First-principles data

amorphous InZnO_x (In/Zn = 1/3), O atom (bonded to 4 Zn; 3.00 Å from the defect) at interstitial H (charge -1; as H on metal; nearest metals Zn at 1.6 Å, Zn at 2.4 Å, Zn at 2.4 Å, Zn at 2.7 Å and Zn at 3.2 Å) by r2SCAN meta-GGA (remark: not checked against measurements; a learned potential made the glass; usually not the lowest form at this charge; includes a lasting rearrangement of the glass; without the cell's charged background, about 0.2 eV higher per unit of positive charge; with the core hole its sign may differ) -> initial-state O 1s binding-energy shift (relative to its element's mean in the defect-free film) 0.00 eV, initial-state O 1s binding-energy shift (relative to the same atom without the defect) -0.11 eV
amorphous In-Ga-Zn oxide (In:Ga:Zn = 2:3:1), O atom (bonded to 2 Ga and 1 Zn; 3.40 Å from the defect) at an O vacancy (charge 0; the missing O was bonded to 3 In and 1 Ga; nearest metals In at 1.7 Å, In at 2.3 Å, Ga at 2.5 Å, Ga at 2.8 Å and In at 2.8 Å) by r2SCAN meta-GGA (remark: not checked against measurements; a learned potential made the glass; with the core hole its sign may differ) -> initial-state O 1s binding-energy shift (relative to its element's mean in the defect-free film) -0.02 eV, initial-state O 1s binding-energy shift (relative to the same atom without the defect) 0.16 eV
amorphous In-Ga-Zn oxide (In:Ga:Zn = 1:4:1), O atom (bonded to 3 Ga; 2.74 Å from the defect) at an O vacancy holding two H (charge 0; as two H on metals; the missing O was bonded to 1 In, 1 Ga and 1 Zn; nearest metals Ga at 1.7 Å, Zn at 2.1 Å, In at 2.3 Å, Ga at 3.3 Å and Ga at 3.7 Å) by r2SCAN meta-GGA (remark: not checked against measurements; a learned potential made the glass; with the core hole its sign may differ) -> initial-state O 1s binding-energy shift (relative to its element's mean in the defect-free film) 0.10 eV, initial-state O 1s binding-energy shift (relative to the same atom without the defect) 0.11 eV
amorphous In-Ga-Zn oxide (In:Ga:Zn = 10:1:1), O atom (bonded to 4 In; 2.97 Å from the defect) at an O vacancy holding one H (charge +1; as H on metal; the missing O was bonded to 4 In; nearest metals In at 2.1 Å, In at 2.1 Å, In at 2.5 Å, In at 2.9 Å and Zn at 3.7 Å) by r2SCAN meta-GGA (remark: not checked against measurements; a learned potential made the glass; without the cell's charged background, about 0.2 eV higher per unit of positive charge; with the core hole its sign may differ) -> initial-state O 1s binding-energy shift (relative to its element's mean in the defect-free film) 0.01 eV, initial-state O 1s binding-energy shift (relative to the same atom without the defect) 0.07 eV
amorphous InGaO_x (In/Ga = 2/1), O atom (bonded to 2 In and 2 Ga; 3.32 Å from the defect) at an O vacancy (charge +2; the missing O was bonded to 2 In and 2 Ga; nearest metals In at 1.8 Å, Ga at 2.1 Å, In at 2.2 Å, Ga at 2.6 Å and Ga at 3.4 Å) by r2SCAN meta-GGA (remark: not checked against measurements; a learned potential made the glass; includes a lasting rearrangement of the glass; without the cell's charged background, about 0.2 eV higher per unit of positive charge; with the core hole its sign may differ) -> initial-state O 1s binding-energy shift (relative to its element's mean in the defect-free film) 0.95 eV, initial-state O 1s binding-energy shift (relative to the same atom without the defect) 0.17 eV
amorphous In-Ga-Zn-O (In:Ga:Zn = 2:1:2), O atom (bonded to 1 In and 2 Ga; 2.70 Å from the defect) at an O vacancy (charge 0; the missing O was bonded to 2 Ga and 1 Zn; nearest metals Ga at 1.3 Å, Zn at 1.9 Å, Ga at 2.7 Å, Zn at 2.8 Å and In at 3.4 Å) by r2SCAN meta-GGA (remark: not checked against measurements; a learned potential made the glass; includes a lasting rearrangement of the glass; with the core hole its sign may differ) -> initial-state O 1s binding-energy shift (relative to its element's mean in the defect-free film) 0.26 eV, initial-state O 1s binding-energy shift (relative to the same atom without the defect) -0.28 eV
amorphous In-Ga-Zn-O (In:Ga:Zn = 4:2:3), O atom (bonded to 1 In and 2 Zn; 2.68 Å from the defect) at an O vacancy holding one H (charge -1; as H on metal; the missing O was bonded to 2 In and 2 Zn; nearest metals In at 1.7 Å, In at 2.1 Å, Zn at 2.3 Å, Zn at 2.3 Å and In at 3.2 Å) by r2SCAN meta-GGA (remark: not checked against measurements; a learned potential made the glass; metals trap two of the electrons, and in HSE06 such forms are almost never as stable as charge +1; without the cell's charged background, about 0.2 eV higher per unit of positive charge; with the core hole its sign may differ) -> initial-state O 1s binding-energy shift (relative to its element's mean in the defect-free film) -0.72 eV, initial-state O 1s binding-energy shift (relative to the same atom without the defect) -0.38 eV
InGaZnO4 quenched into the amorphous state at 3 K ps⁻¹, O atom (bonded to 1 In, 1 Ga and 1 Zn; 2.85 Å from the defect) at an O vacancy (charge 0; the missing O was bonded to 1 In, 1 Ga and 1 Zn; nearest metals Ga at 1.6 Å, Zn at 1.6 Å, In at 1.9 Å, Ga at 3.5 Å and Ga at 3.6 Å) by r2SCAN meta-GGA (remark: not checked against measurements; a learned potential made the glass; with the core hole its sign may differ) -> initial-state O 1s binding-energy shift (relative to its element's mean in the defect-free film) -0.01 eV, initial-state O 1s binding-energy shift (relative to the same atom without the defect) 0.09 eV
amorphous GaZnO_x (Ga/Zn = 5/1), O atom (neighbours Ga at 1.94 Å (which has 4 O), Ga at 1.97 Å (5 O), Ga at 2.07 Å (5 O); 2.23 Å from the defect) at an O vacancy holding one H (charge +1; as H on metal; the missing O was bonded to 3 Ga; nearest metals Ga at 1.8 Å, Ga at 1.8 Å, Ga at 2.0 Å, Zn at 2.9 Å and Ga at 3.0 Å) by r2SCAN meta-GGA (remark: not checked against measurements; a learned potential made the glass; without the cell's charged background, about 0.2 eV higher per unit of positive charge; with the core hole its sign may differ) -> initial-state O 1s binding-energy shift (relative to its element's mean in the defect-free film) 0.22 eV, initial-state O 1s binding-energy shift (relative to the same atom without the defect) 0.49 eV
amorphous InZnO_x (In/Zn = 1/5), O atom (bonded to 1 In and 3 Zn; 3.74 Å from the defect) at an O vacancy (charge 0; the missing O was bonded to 2 In and 2 Zn; nearest metals In at 1.7 Å, Zn at 1.9 Å, Zn at 2.1 Å, In at 2.9 Å and Zn at 3.2 Å) by r2SCAN meta-GGA (remark: not checked against measurements; a learned potential made the glass; it may ionize in a larger cell; with the core hole its sign may differ) -> initial-state O 1s binding-energy shift (relative to its element's mean in the defect-free film) -0.27 eV, initial-state O 1s binding-energy shift (relative to the same atom without the defect) -0.20 eV
amorphous Ga-Zn oxide (Ga:Zn = 1:2), O atom (neighbours Ga at 1.78 Å (which has 3 O), Zn at 1.94 Å (4 O), Zn at 2.05 Å (4 O); 2.56 Å from the defect) at an O vacancy (charge +2; the missing O was bonded to 1 Ga and 2 Zn; nearest metals Zn at 2.1 Å, Zn at 2.1 Å, Ga at 2.5 Å, Zn at 2.9 Å and Zn at 3.3 Å) by r2SCAN meta-GGA (remark: not checked against measurements; a learned potential made the glass; includes a lasting rearrangement of the glass; without the cell's charged background, about 0.2 eV higher per unit of positive charge; with the core hole its sign may differ) -> initial-state O 1s binding-energy shift (relative to its element's mean in the defect-free film) 0.71 eV, initial-state O 1s binding-energy shift (relative to the same atom without the defect) 1.39 eV
amorphous In-Ga-Zn-O (In:Ga:Zn = 1:1:2), O atom (bonded to 2 Ga and 1 Zn; 3.07 Å from the defect) at interstitial H (charge -1; as H on metal; nearest metals Zn at 1.6 Å, Ga at 1.7 Å, Ga at 3.5 Å, In at 3.5 Å and In at 3.6 Å) by r2SCAN meta-GGA (remark: not checked against measurements; a learned potential made the glass; usually not the lowest form at this charge; without the cell's charged background, about 0.2 eV higher per unit of positive charge; with the core hole its sign may differ) -> initial-state O 1s binding-energy shift (relative to its element's mean in the defect-free film) -0.21 eV, initial-state O 1s binding-energy shift (relative to the same atom without the defect) -0.10 eV
amorphous In-Ga-Zn-O (In:Ga:Zn = 3:1:1), O atom (neighbours Zn at 2.01 Å (which has 4 O), In at 2.12 Å (5 O), In at 2.15 Å (5 O), In at 2.18 Å (5 O)), defect-free quenched configuration #6 by r2SCAN meta-GGA (remark: not checked against measurements; a learned potential made the glass) -> initial-state O 1s binding-energy shift (relative to its element's mean in the defect-free film) 0.39 eV
amorphous InZnO_x (In/Zn = 2/1), O atom (bonded to 3 In and 1 Zn; 3.51 Å from the defect) at interstitial H (charge -1; as a hydroxyl; nearest metals In at 2.4 Å, In at 2.5 Å, Zn at 2.6 Å, In at 2.7 Å and In at 2.8 Å) by r2SCAN meta-GGA (remark: not checked against measurements; a learned potential made the glass; it may ionize in a larger cell; metals trap two of the electrons, and in HSE06 such forms are almost never as stable as charge +1; includes a lasting rearrangement of the glass; without the cell's charged background, about 0.2 eV higher per unit of positive charge; with the core hole its sign may differ) -> initial-state O 1s binding-energy shift (relative to its element's mean in the defect-free film) 0.10 eV, initial-state O 1s binding-energy shift (relative to the same atom without the defect) -0.20 eV
amorphous In-Ga-Zn-O (In:Ga:Zn = 1:2:1), O atom (bonded to 2 In and 1 Ga; 3.52 Å from the defect) at interstitial H (charge -1; as H on metal; nearest metals Ga at 1.6 Å, Zn at 2.6 Å, Ga at 2.8 Å, Zn at 2.9 Å and In at 3.0 Å) by r2SCAN meta-GGA (remark: not checked against measurements; a learned potential made the glass; usually not the lowest form at this charge; includes a lasting rearrangement of the glass; without the cell's charged background, about 0.2 eV higher per unit of positive charge; with the core hole its sign may differ) -> initial-state O 1s binding-energy shift (relative to its element's mean in the defect-free film) -0.23 eV, initial-state O 1s binding-energy shift (relative to the same atom without the defect) 0.05 eV
amorphous InZnO_x (In/Zn = 1/2), O atom (bonded to 2 In and 2 Zn; 3.16 Å from the defect) at interstitial H (charge -1; as H on metal; nearest metals Zn at 1.6 Å, In at 1.8 Å, Zn at 2.3 Å, Zn at 3.3 Å and In at 3.4 Å) by r2SCAN meta-GGA (remark: not checked against measurements; a learned potential made the glass; usually not the lowest form at this charge; without the cell's charged background, about 0.2 eV higher per unit of positive charge; with the core hole its sign may differ) -> initial-state O 1s binding-energy shift (relative to its element's mean in the defect-free film) 0.43 eV, initial-state O 1s binding-energy shift (relative to the same atom without the defect) 0.15 eV
amorphous GaZnO_x (Ga/Zn = 2/1), O atom (neighbours Ga at 1.89 Å (which has 4 O), Zn at 1.91 Å (3 O), Ga at 2.03 Å (3 O); 2.69 Å from the defect) at an O vacancy (charge 0; the missing O was bonded to 2 Ga and 1 Zn; nearest metals Ga at 1.5 Å, Ga at 1.7 Å, Zn at 2.6 Å, Zn at 3.2 Å and Ga at 3.6 Å) by r2SCAN meta-GGA (remark: not checked against measurements; a learned potential made the glass; with the core hole its sign may differ) -> initial-state O 1s binding-energy shift (relative to its element's mean in the defect-free film) 0.59 eV, initial-state O 1s binding-energy shift (relative to the same atom without the defect) 0.32 eV
amorphous In-Ga-Zn-O (In:Ga:Zn = 3:2:1), O atom (bonded to 3 In and 1 Ga; 2.77 Å from the defect) at an O vacancy holding two H (charge 0; as two H on metals; the missing O was bonded to 3 In and 1 Ga; nearest metals In at 2.1 Å, Ga at 2.2 Å, In at 2.4 Å, In at 2.4 Å and Ga at 3.7 Å) by r2SCAN meta-GGA (remark: not checked against measurements; a learned potential made the glass; with the core hole its sign may differ) -> initial-state O 1s binding-energy shift (relative to its element's mean in the defect-free film) -0.06 eV, initial-state O 1s binding-energy shift (relative to the same atom without the defect) 0.01 eV
amorphous InGaO_x (In/Ga = 3/1), O atom (bonded to 4 In; 2.66 Å from the defect) at an O vacancy holding one H (charge +1; as H on metal; the missing O was bonded to 4 In; nearest metals In at 1.9 Å, In at 2.3 Å, In at 2.6 Å, In at 2.8 Å and In at 3.3 Å) by r2SCAN meta-GGA (remark: not checked against measurements; a learned potential made the glass; without the cell's charged background, about 0.2 eV higher per unit of positive charge; with the core hole its sign may differ) -> initial-state O 1s binding-energy shift (relative to its element's mean in the defect-free film) 0.33 eV, initial-state O 1s binding-energy shift (relative to the same atom without the defect) 0.09 eV
amorphous InZnO_x (In/Zn = 1/1), O atom (neighbours Zn at 2.04 Å (which has 5 O), In at 2.11 Å (6 O), In at 2.18 Å (3 O), In at 2.23 Å (6 O); 3.4 Å from the defect) at an O vacancy (charge 0; the missing O was bonded to 2 In and 2 Zn; nearest metals In at 1.4 Å, Zn at 1.7 Å, In at 2.6 Å, Zn at 2.7 Å and Zn at 3.0 Å) by r2SCAN meta-GGA (remark: not checked against measurements; a learned potential made the glass; it may ionize in a larger cell; with the core hole its sign may differ) -> initial-state O 1s binding-energy shift (relative to its element's mean in the defect-free film) 0.07 eV, initial-state O 1s binding-energy shift (relative to the same atom without the defect) -0.19 eV
amorphous In-Ga-Zn oxide (In:Ga:Zn = 3:1:2), O atom (bonded to 2 In and 1 Ga; 3.11 Å from the defect) at an O vacancy with one H 3.6 Å away (charge -1; as H on metal; the missing O was bonded to 3 In and 1 Ga; the metals nearest to the vacant site are Zn at 1.5 Å, Ga at 1.6 Å, In at 2.5 Å, Zn at 2.8 Å and Zn at 3.5 Å) by r2SCAN meta-GGA (remark: not checked against measurements; a learned potential made the glass; it may ionize in a larger cell; metals trap two of the electrons, and in HSE06 such forms are almost never as stable as charge +1; without the cell's charged background, about 0.2 eV higher per unit of positive charge; with the core hole its sign may differ) -> initial-state O 1s binding-energy shift (relative to its element's mean in the defect-free film) -0.39 eV, initial-state O 1s binding-energy shift (relative to the same atom without the defect) -0.10 eV
amorphous InGaO_x (In/Ga = 1/5), O atom (bonded to 2 In and 2 Ga; 3.48 Å from the defect) at interstitial H (charge -1; as a hydroxyl; nearest metals Ga at 2.2 Å, Ga at 2.3 Å, Ga at 2.3 Å, Ga at 2.6 Å and Ga at 2.7 Å) by r2SCAN meta-GGA (remark: not checked against measurements; a learned potential made the glass; metals trap two of the electrons, and in HSE06 such forms are almost never as stable as charge +1; includes a lasting rearrangement of the glass; without the cell's charged background, about 0.2 eV higher per unit of positive charge; with the core hole its sign may differ) -> initial-state O 1s binding-energy shift (relative to its element's mean in the defect-free film) 0.33 eV, initial-state O 1s binding-energy shift (relative to the same atom without the defect) 0.52 eV
amorphous Ga-Zn oxide (Ga:Zn = 1:1), O atom (neighbours Ga at 1.81 Å (which has 4 O), Ga at 1.82 Å (4 O), Zn at 2.03 Å (5 O)), defect-free, quenched sample 5 by r2SCAN meta-GGA (remark: not checked against measurements; a learned potential made the glass) -> initial-state O 1s binding-energy shift (relative to its element's mean in the defect-free film) -0.14 eV
amorphous In-Ga-Zn-O (In:Ga:Zn = 4:1:1), O atom (bonded to 2 In and 1 Ga; 3.84 Å from the defect) at an O vacancy with one H 3.6 Å away (charge -1; as H on metal; the missing O was bonded to 2 In, 1 Ga and 1 Zn; the metals nearest to the vacant site are Zn at 1.8 Å, In at 1.8 Å, Zn at 2.5 Å, In at 2.7 Å and In at 3.5 Å) by r2SCAN meta-GGA (remark: not checked against measurements; a learned potential made the glass; it may ionize in a larger cell; metals trap two of the electrons, and in HSE06 such forms are almost never as stable as charge +1; without the cell's charged background, about 0.2 eV higher per unit of positive charge; with the core hole its sign may differ) -> initial-state O 1s binding-energy shift (relative to its element's mean in the defect-free film) 0.10 eV, initial-state O 1s binding-energy shift (relative to the same atom without the defect) 0.14 eV
amorphous In-Ga-Zn-O (In:Ga:Zn = 1:3:2), O atom (bonded to 2 Ga and 2 Zn; 2.78 Å from the defect) at interstitial H (charge +1; as a hydroxyl; nearest metals Zn at 2.3 Å, Ga at 2.3 Å, Zn at 2.8 Å, Ga at 2.9 Å and Ga at 3.0 Å) by r2SCAN meta-GGA (remark: not checked against measurements; a learned potential made the glass; includes a lasting rearrangement of the glass; without the cell's charged background, about 0.2 eV higher per unit of positive charge; with the core hole its sign may differ) -> initial-state O 1s binding-energy shift (relative to its element's mean in the defect-free film) 0.46 eV, initial-state O 1s binding-energy shift (relative to the same atom without the defect) 0.20 eV
amorphous In-Zn oxide (In:Zn = 5:1), O atom (bonded to 4 In; 3.07 Å from the defect) at an O vacancy holding one H (charge -1; as H on metal; the missing O was bonded to 4 In; nearest metals In at 1.7 Å, In at 2.4 Å, In at 2.4 Å, In at 2.8 Å and Zn at 3.4 Å) by r2SCAN meta-GGA (remark: not checked against measurements; a learned potential made the glass; metals trap two of the electrons, and in HSE06 such forms are almost never as stable as charge +1; without the cell's charged background, about 0.2 eV higher per unit of positive charge; with the core hole its sign may differ) -> initial-state O 1s binding-energy shift (relative to its element's mean in the defect-free film) 0.55 eV, initial-state O 1s binding-energy shift (relative to the same atom without the defect) 0.04 eV
amorphous In-Ga-Zn-O (In:Ga:Zn = 5:1:6), O atom (bonded to 3 In and 1 Zn; 3.94 Å from the defect) at an O vacancy with one H 2.4 Å away (charge -1; as H on metal; the missing O was bonded to 1 In and 2 Zn; the metals nearest to the vacant site are Zn at 1.5 Å, Zn at 1.6 Å, In at 2.4 Å, Zn at 2.8 Å and Zn at 2.9 Å) by r2SCAN meta-GGA (remark: not checked against measurements; a learned potential made the glass; it may ionize in a larger cell; metals trap two of the electrons, and in HSE06 such forms are almost never as stable as charge +1; without the cell's charged background, about 0.2 eV higher per unit of positive charge; with the core hole its sign may differ) -> initial-state O 1s binding-energy shift (relative to its element's mean in the defect-free film) 0.07 eV, initial-state O 1s binding-energy shift (relative to the same atom without the defect) 0.11 eV
Ga2O3 (amorphous), O atom (bonded to 3 Ga; 3.62 Å from the defect) at an O vacancy (charge 0; the missing O was bonded to 3 Ga; nearest metals Ga at 1.4 Å, Ga at 1.7 Å, Ga at 2.3 Å, Ga at 3.3 Å and Ga at 3.4 Å) by r2SCAN meta-GGA (remark: not checked against measurements; a learned potential made the glass; includes a lasting rearrangement of the glass; with the core hole its sign may differ) -> initial-state O 1s binding-energy shift (relative to its element's mean in the defect-free film) 0.13 eV, initial-state O 1s binding-energy shift (relative to the same atom without the defect) 0.12 eV
amorphous InGaO_x (In/Ga = 1/2), O atom (bonded to 3 In; 3.22 Å from the defect) at an O vacancy holding two H (charge +2; as one H on metal and a hydroxyl; the missing O was bonded to 2 Ga; nearest metals Ga at 1.8 Å, Ga at 2.0 Å, Ga at 2.7 Å, In at 3.3 Å and In at 3.5 Å) by r2SCAN meta-GGA (remark: not checked against measurements; a learned potential made the glass; without the cell's charged background, about 0.2 eV higher per unit of positive charge; with the core hole its sign may differ) -> initial-state O 1s binding-energy shift (relative to its element's mean in the defect-free film) -0.33 eV, initial-state O 1s binding-energy shift (relative to the same atom without the defect) 0.09 eV
In2O3 (amorphous), O atom (bonded to 3 In; 3.86 Å from the defect) at an O vacancy with one H 3.3 Å away (charge -1; as H on metal; the missing O was bonded to 3 In; the metals nearest to the vacant site are In at 1.4 Å, In at 1.9 Å, In at 2.3 Å, In at 3.1 Å and In at 3.8 Å) by r2SCAN meta-GGA (remark: not checked against measurements; a learned potential made the glass; metals trap two of the electrons, and in HSE06 such forms are almost never as stable as charge +1; without the cell's charged background, about 0.2 eV higher per unit of positive charge; with the core hole its sign may differ) -> initial-state O 1s binding-energy shift (relative to its element's mean in the defect-free film) -0.13 eV, initial-state O 1s binding-energy shift (relative to the same atom without the defect) -0.04 eV
amorphous In-Ga-Zn oxide (In:Ga:Zn = 1:1:4), O atom (bonded to 2 In and 2 Zn; 3.41 Å from the defect) (the lower in shift of 2 such) at an O vacancy (charge +2; the missing O was bonded to 1 In, 1 Ga and 2 Zn; nearest metals Zn at 2.6 Å, In at 2.6 Å, Ga at 2.7 Å, Zn at 2.8 Å and Ga at 3.2 Å) by r2SCAN meta-GGA (remark: not checked against measurements; a learned potential made the glass; without the cell's charged background, about 0.2 eV higher per unit of positive charge; with the core hole its sign may differ) -> initial-state O 1s binding-energy shift (relative to its element's mean in the defect-free film) -0.33 eV, initial-state O 1s binding-energy shift (relative to the same atom without the defect) -0.32 eV
amorphous In-Ga oxide (In:Ga = 1:1), O atom (bonded to 3 Ga; 3.05 Å from the defect) at an O vacancy with one H 2.6 Å away (charge -1; as H on metal; the missing O was bonded to 2 In and 1 Ga; the metals nearest to the vacant site are Ga at 1.6 Å, In at 1.9 Å, In at 2.0 Å, Ga at 3.6 Å and In at 3.7 Å) by r2SCAN meta-GGA (remark: not checked against measurements; a learned potential made the glass; metals trap two of the electrons, and in HSE06 such forms are almost never as stable as charge +1; without the cell's charged background, about 0.2 eV higher per unit of positive charge; with the core hole its sign may differ) -> initial-state O 1s binding-energy shift (relative to its element's mean in the defect-free film) -0.09 eV, initial-state O 1s binding-energy shift (relative to the same atom without the defect) -0.24 eV